First-principles data

| compound | case | functional | remark | desorption energy of the etch product [eV] |
|---|---|---|---|---|
| β-ZrF4(-111) | reaction Zr(TMEDA)* + 4 F* → Zr vacancy + ZrF4(TMEDA)(g) (TMEDA = tetramethylethylenediamine) at a top Zr atom (originally bonded to 6 F), 1.80 nm² cell | RPBE//r2SCAN+rVV10 | not checked against measurements | -0.58 |